a-SiO2 with an OH site density of 4.1 sites/nm², HfCl4 adsorbed on a full inhibitor layer of (dimethylamino)trimethylsilane (bound by SiMe3(NMe2) + H* → SiC3H9* + C2H7N; 2.8 per nm²), less one molecule per cell,, slab cell with a surface area of 1.45 nm²; HSE06-D3(BJ)//r2SCAN+rVV10 (remark: not checked against measurements; one patch of a glass that a learned potential made; the slab has a lower form); molecular adsorption energy (negative if bound): -0.96 eV
bare Ru(0001), bis(cyclopentadienyl)cobalt adsorbed, 1.01 nm² cell; RPBE//r2SCAN+rVV10 (remark: not checked against measurements); molecular adsorption energy (negative if bound): 0.03 eV